Relaxed structures from a DFT study of the reaction TiF4* → TiF3* + F* on Si-terminated C54-TiSi2(111) precovered with 8.8 CH3 per nm²

They can include metastable forms and reference structures, such as a clean host or a free molecule. Learned potentials proposed many of the starting structures, and made any amorphous part.

A slab (C12H36Si48Ti24), relaxed in rev-vdW-DF2 with the first 30 atoms held:
120
Lattice="11.8869 0 0 -3.2621 11.4608 0 0 0 27.5" pbc="T T F"
Si 0.07 2.651 6
Si 6.014 2.651 6
Si 2.945 6.471 6
Si 8.889 6.471 6
Si -0.123 10.292 6
Si 5.82 10.292 6
Si 3.042 1.896 6.934
Si 8.986 1.896 6.934
Si -0.026 5.716 6.934
Si 5.917 5.716 6.934
Si 2.849 9.536 6.934
Si 8.792 9.536 6.934
Ti 5.072 0.384 7.256
Ti 11.016 0.384 7.256
Ti 2.004 4.204 7.256
Ti 7.947 4.204 7.256
Ti -1.065 8.024 7.256
Ti 4.879 8.024 7.256
Ti -0.968 3.448 8.19
Ti 4.975 3.448 8.19
Ti 1.907 7.269 8.19
Ti 7.85 7.269 8.19
Ti -1.162 11.089 8.19
Ti 4.782 11.089 8.19
Si 1.062 1.936 8.512
Si 7.005 1.936 8.512
Si 3.937 5.757 8.512
Si 9.88 5.757 8.512
Si 0.868 9.577 8.512
Si 6.812 9.577 8.512
Si 4.02 1.2 9.401
Si 6.886 4.985 9.443
Si 3.801 8.865 9.444
Si 9.949 1.244 9.453
Si 0.979 5.01 9.464
Si -2.19 8.843 9.468
Si 2.955 3.433 9.71
Si -0.181 7.237 9.696
Si 5.786 7.268 9.665
Si 2.731 11.104 9.678
Si 8.628 11.1 9.703
Si 8.913 3.464 9.829
Si -0.221 10.316 10.498
Si 5.735 10.33 10.539
Si 0.011 2.671 10.604
Si 2.845 6.545 10.575
Si 5.894 2.611 10.742
Si 8.723 6.452 10.719
Ti 2.023 1.122 10.966
Ti 4.851 4.984 11.039
Ti 8.008 1.156 11.067
Ti -0.999 5.032 11.098
Ti 1.768 8.852 11.114
Ti 7.766 8.812 11.246
Ti 4.764 8.101 11.825
Ti 4.956 0.284 11.851
Ti 10.85 0.444 11.905
Ti 7.684 4.137 11.944
Ti 1.946 4.177 11.899
Ti -1.219 8.079 11.868
Si 3.801 2.428 12.18
Si 6.65 6.451 12.197
Si -2.238 10.482 12.285
Si 3.708 10.375 12.359
Si 0.736 6.469 12.564
Si -0.479 2.983 12.847
Si 3.25 6.18 12.877
Si 0.088 10.096 13.015
Si 6.095 10.083 13.058
Si 9.096 2.171 13.259
Si 9.759 4.56 13.345
H 7.929 8.196 13.346
C 9.043 8.242 13.324
H 9.379 7.182 13.432
Si 4.404 4.171 13.455
H 5.408 0.54 13.897
H 1.915 3.315 13.882
H 11.443 0.513 13.952
C 7.019 5.845 14.016
H 4.723 8.053 13.952
C -2.788 11.321 13.965
C 3.037 11.311 13.969
H 7.223 4.751 14.143
C 0.846 3.208 14.206
C 3.839 7.416 14.221
H 9.329 8.789 14.232
H 1.297 0.505 14.294
H 7.1 0.496 14.338
C 0.463 6.919 14.445
H 6.072 6.006 14.55
H 7.81 6.378 14.553
H -0.515 7.384 14.638
H 3.051 8.1 14.552
H -3 10.581 14.749
H 2.764 10.584 14.747
H 0.878 2.315 14.849
H 0.608 4.078 14.829
H 1.219 7.628 14.797
C 6.19 9.797 14.982
C 0.062 10.206 14.956
H 0.529 6.014 15.068
H 4.199 6.835 15.086
C 8.93 1.827 15.155
C 9.819 4.993 15.221
H 6.591 8.791 15.19
C 4.527 3.889 15.342
H 0.064 11.26 15.275
H 8.788 0.768 15.396
H 9.849 6.076 15.4
H -0.822 9.709 15.385
H 0.952 9.724 15.383
H 5.189 9.859 15.435
H 6.839 10.528 15.484
H 8.078 2.387 15.575
H 5.4 3.251 15.55
H 9.837 2.165 15.682
H 3.627 3.366 15.698
H -1.186 4.552 15.705
H 8.927 4.592 15.721
H 4.639 4.822 15.915
